With GGA-PBEsol, we obtain for trinickel silicide (Ni3Si) (space group Pm-3m, cubic) (L12, pulled along [111], free to relax laterally and in shear) (remark: not checked against measurements; in r2SCAN an instability sets in before the peak) an engineering strain corresponding to the ideal tensile strength of 22.5 %.
With DD-PBE0 on HSE06 geometries, we obtain for a substitutional Ta impurity at the Hf site in HZO (HfZrO4) (space group Pc, monoclinic) (polar orthorhombic phase, Hf and Zr in alternate (001) planes, charge -2, spin 1/2, about C1 symmetry, nucleus: O with 2 Hf at 2.13 to 2.26 Å and 2 Zr at 2.15 to 2.25 Å, 3.7 Å from the atom with the most spin) (remark: this charge is never the stable one) an a_iso(¹⁷O) of -6.74 MHz, a uniaxial hyperfine constant b of the oxygen-17 nucleus (A∥ = a + 2b) of -1.50 MHz, a ¹⁷O NQCC of -1.46 MHz and a spin-up minus spin-down electron count in the atom's Voronoi cell of 0.022 electrons.
With HSE06 + one-dimensional multiphonon theory, we obtain for the S-vacancy pair (S_O–V_O) in monoclinic hafnium oxide (3-fold Hf-coordinated O site (mean distance 2.08 Å) and 3-fold Hf-coordinated O site (mean distance 2.08 Å), total magnetic moment 0 μB for q = +2 and 1 μB for q = +1, metastable configuration for q = +1) (remark: it has rearranged away from the named sites; from an extrapolated curve; near or past the s-wave limit, so it only shows fast capture; depends on where the coupling is taken; such values missed their lab check badly, and real capture can be far faster) a σn(T = 300 K) for direct multiphonon capture of an electron at a defect of charge +2 of 4.5e-14 cm², a σn(T = 150 K) for direct multiphonon capture of an electron at a defect of charge +2 of 6.3e-14 cm², a σn(T = 450 K) for direct multiphonon capture of an electron at a defect of charge +2 of 4e-14 cm², a direct multiphonon electron capture coefficient at room temperature for the defect in charge state +2 of 4.2e-07 cm³/s and an apparent activation energy for thermally activated electron capture, from σn(T) near 300 K, capture at charge +2 of -0.01 eV.
With r²SCAN, we obtain for vacancy-mediated Zn diffusion in dinickel silicide (Ni2Si) (space group Pnma, orthorhombic) (replacing nickel, paired with a nickel vacancy, b the shortest and c the longest axis) (remark: not checked against measurements) a vacancy–solute binding energy, positive for attraction of 0.16 eV.
With PBE0-D3(BJ)/SMD//B3LYP-D4, we obtain for the water-induced splitting of the Si–N linkage of SiF3-NHSi(NH2)3 (a molecular model of silicon nitride) in aqueous media (associative mechanism, in pure water, 3 extra water molecules treated explicitly) (remark: this method missed its lab check; in ωB97M-V/SMD it lies below a neighboring minimum, so is no barrier from that side) a G(TS2) − G(separated reactants) for H transfer at 25 °C of -0.4 kJ mol⁻¹.
Calculations on O-doped InSb (F-43m, 4.5×10²⁰ cm⁻³, 3.12% of Sb sites substituted) (neutral dopant repeated periodically, cell clamped at the dopant-free r2SCAN+rVV10 lattice, SO coupling ignored) with LAK on r2SCAN geometries (remark: not checked against measurements; its carriers are neither clearly free nor bound) yield a VBM shift upon doping, with host-core alignment of -0.068 eV, a fraction of spectral weight preserved at the valence band edge of 88 % and an atom-projected weight of O at the valence band edge EV of 0.9 %.
Calculations on a Cl atom (bonded to Al; one of 3 alike) of intact adsorbed AlCl3 on amorphous Si3N4 surface bearing 4.3 F nm⁻² and 4.3 NH nm⁻² (adsorption density 0.86 nm⁻²) with r2SCAN on r2SCAN+rVV10 geometries (remark: one small patch, and a learned potential made the glass; the surface is metastable, as it has a lower form) yield a Cl Bader charge (ground state) of -0.81 e, a Q_Bader of Cl (final state, incl. core-hole charge) of 0.02 e, a number of electrons gained by the adsorbate on core-hole formation from Bader analysis, which overestimates the charge transfer of 0.09 and a range of initial-state Cl 2p3/2 core-level shifts among like atoms (max − min) of 0.39 eV.
With transition-state theory on HSE06-D3(BJ)//r2SCAN+rVV10 with a ωB97M-V cluster correction, we obtain for the reaction Ga-O-H* + Zr(NMe2)4 → Ga-O-Zr(NMe2)3* + HNMe2 (next cycle's ligand exchange; following O-H* + GaMe3 → O-GaMe2* + CH4 and then O-GaMe2* + H2O → O-GaMe(OH)* + CH4 and then O-GaMe(OH)* + H2O → O-Ga(OH)2* + CH4; the grafted Ga is bonded to one O and one OH of the surface) on SiO2(101) (α-cristobalite, 4.9 single silanols/nm²) (1.63 nm² supercell) (remark: r2SCAN+rVV10 missed its lab check on barriers; a lower path may exist; other bonds change too; the products lie above the transition state; the starting surface has a lower form) a log10 k for the surface reaction of the adsorbed reactant (k in s⁻¹, 100 °C) of 4.2, a log10 k for the surface reaction of the adsorbed reactant (k in s⁻¹, 200 °C) of 6.1, a log10 k for the surface reaction of the adsorbed reactant (k in s⁻¹, 300 °C) of 7.4 and a log10 k for the surface reaction of the adsorbed reactant (k in s⁻¹, 400 °C) of 8.2.
Calculations on perovskite SrZrO3 with 4 Sn for Zr in 8 formula units (one quasi-random cell, stress-free, space group P-1, pseudocubic axes a ≤ b ≤ c) with PBEsol on r2SCAN+rVV10 geometries (remark: not checked against measurements) yield an a-axis Born effective charge averaged over the Sn atoms of 4.45 e, a mean tin dynamical effective charge along the b axis of 4.44 e, an avg. Sn Born effective charge (BEC, cc component) of 4.44 e, an a-axis Born effective charge averaged over the O atoms of -2.52 e, a mean oxygen dynamical effective charge along the b axis of -2.54 e and an avg. O Born effective charge (BEC, cc component) of -2.54 e.
With optB88-vdW//rev-vdW-DF2, we obtain for the reaction Cu(Me-amd)* → Cu* + Me-amd* on Al-terminated θ-CuAl2(001) precovered with 15.7 Al per nm² (1.46 nm² cell, Me-amd: N,N'-dimethylacetamidinate) (remark: the same calculation in rev-vdW-DF2 missed its lab check on clean surfaces' barriers) a transition-state energy relative to the gas-phase reactant of -4.41 eV.
With RPBE//rev-vdW-DF2, we obtain for SiH2I adsorbed on Si-terminated MnP-type RhSi(011) (axes b < a < c) precovered with 4.4 PF3 per nm² (1.58 nm² cell) (remark: the same calculation in rev-vdW-DF2 missed its lab check on clean surfaces) a formation energy relative to SiH4(g), HI(g) and H2(g) of 0.25 eV and a change in adsorbate binding energy from the clean surface (positive = weakened, negative = strengthened) of 1.70 eV.
With LAK with a full core hole on r2SCAN geometries, we obtain for an O atom (neighbours Ga at 1.83 Å (which has 4 O), In at 2.06 Å (5 O), In at 2.11 Å (5 O); 2.66 Å from the defect) at an O vacancy (charge +2; the missing O was bonded to 2 In and 1 Ga; nearest metals In at 2.3 Å, Ga at 2.6 Å, In at 2.8 Å, Zn at 3.0 Å and In at 3.8 Å) in non-crystalline In–Ga–Zn oxide with [In]:[Ga]:[Zn] = 4:1:1 (smeared by 1 eV, energy axis anchored to the peak position measured for ZnO) (remark: not checked against measurements; a learned potential made the glass) an O K-edge absorption intensity at the top of peak 1 of 3 (as a cross section) of 0.94 Mb, a peak absorption cross section at the oxygen K edge (2nd peak out of 3) of 0.75 Mb and an O K-edge XANES intensity at the top of peak 3 of 3 (as a cross section) of 0.82 Mb.
Calculations on the gas-phase dissociative ionization e⁻ + PhNMe2 → Ph + NMe2⁺ (rearranged) + 2 e⁻ (parent molecule: N,N-dimethylaniline) with r2SCAN-D4//ωB97X-D3(BJ) yield a thermochemical threshold Eth(0 K) of 9.64 eV.
Calculations on a periodically ordered alloy containing 1 C_Al per 8 Al lattice sites in aluminum nitride (AlN) (space group P63mc, hexagonal) (wurtzite-type Al7CN8, charge-neutral cell with Cm symmetry) with RPBE yield an average cell edge a reduced to the host unit cell of 3.147 Å, a mean lattice constant b of the host's cell of 3.089 Å, an average c-axis length normalized to the host unit cell of 4.942 Å, a mean host-cell angle β of 87.79 degrees and a mean cell angle γ of the host's cell of 119.39 degrees.
Calculations on a C atom (in CH3; bonded to 3 H, and to Si of the surface) of reacted AlMe2(OiPr) (split into C4H10AlClO (with Cl from the slab, with no bond to the surface) and CH3 (on Si)) on (2×1)-reconstructed Si(100) surface with each dimer atom capped by one Cl (adsorption density 0.85 nm⁻²) with r2SCAN ΔSCF on r2SCAN+rVV10 geometries (remark: not checked against measurements; other products may be lower) yield a ΔEB(C 1s) relative to gaseous Me2AlOiPr (reference C bound to 3 H and Al) of -0.25 eV.
With PW6B95-D3(BJ)//ωB97X-D3(BJ), we obtain for the reactant complex of the gas-phase abstraction MoH2(EtCp)2 + CH3 → MoH(EtCp)2 + CH4 (doublet) (remark: not checked against measurements) a ΔH(298 K) relative to separated reactants of -2.7 kJ mol⁻¹.